Simulation summary

Mn3CoSi4 (R3, #146), interstitial C atom (C(i)) | r2SCAN | binding energy of an extra carbon atom to the host lattice -3.01 eV | relaxation volume of one C interstitial 0.8 Å^3 | change in total magnetic moment of the cell on adding one C atom -4.61 μ_B
AlSb3O6 (Cmc2_1, #36), (110) facet | band alignment in G0W0 (on r2SCAN's bands) (remark: the crystal distorts in a learned potential) | E_vac − E_VBM at the G0W0 level 7.12 eV | EA (G0W0) 2.43 eV
ordered Hf0.25Ti0.75O2 (P-1, #2), (11-2) facet | r2SCAN+rVV10 | surface energy σ 1.33 J m-2
GeSiTe3 (P-31m, #162), (10-13) facet | r2SCAN+rVV10 | E_vac − EF 4.92 eV
Zr2ZnIn3 (I41md), (116) surface | r2SCAN (remark: on the first side of (116), with the saddle 0.18 eV below the gas) | r2SCAN activation energy for NH3 dissociation from the gas phase 0.00 eV
HfZrO (P21/c) | r2SCAN | γ (most stable face and termination) 1.60 J m-2 | Φ (lowest-energy face, lowest-energy termination) 3.48 eV
Lu6Ge4O17 (P2/c, #13) | r2SCAN | particle elongation (Gibbs–Wulff construction) 1.026 | Wulff shape flatness 1.14 | area fraction of the dominant facet family in the Wulff shape 27 % | weighted surface energy of the Wulff shape 1.32 J m-2 | formation energy of a 5 nm nanoparticle -2.868 eV/atom | sphericity of the Wulff shape 0.93
CaAl2As2O7 (R-3c, #167) | r2SCAN | rigidity modulus 34 GPa | modulus of elasticity in tension 89 GPa